At the r2SCAN+rVV10 on r2SCAN geometries level, a single interstitial Mo atom in a-GeSe₂ (charge 0 e, most stable site in each amorphous cell, cell-averaged) (remark: not checked against measurements; a learned potential made the glass; the guest binds to a flaw of the glass in some cells; the glass settled further in some cells) shows a solution energy (against bulk Mo) of -0.15 eV and a solution energy (against a free Mo atom) of -6.14 eV.
According to PBEsol on rescaled r2SCAN geometries, one F atom captured by the Al monovacancy in titanium trialuminide (TiAl₃) [I4/mmm, tetragonal] (energetically preferred Al site, F adjacent to 2 Ti and 2 Al, includes forming the vacancy, fluorine uptake from HF giving off H₂, removed atom going to pure aluminum) (remark: not checked against measurements) has a solution energy (without zero-point energy) of 2.26 eV and a solution energy (with zero-point energy from r2SCAN) of 2.19 eV.
At the RPBE on r2SCAN geometries level, the Ge_Ti defect in titanium disilicide (TiSi₂) [Fddd, orthorhombic] (remark: not checked against measurements) shows a solution energy (against bulk Ge and bulk Ti) of 4.49 eV.
At the r2SCAN meta-GGA level, the Ti_Mo defect in molybdenum disilicide (MoSi₂) [I4/mmm, tetragonal] (rich limits from the elemental reference phases or the onset of spontaneous vacancy formation, neglecting secondary compound phases) (remark: not checked against measurements; may not be converged with the cell's size) shows a solution energy (Mo-rich, Ti from bulk Ti) of 0.43 eV and a solution energy (Si-rich, Ti from bulk Ti) of -0.99 eV.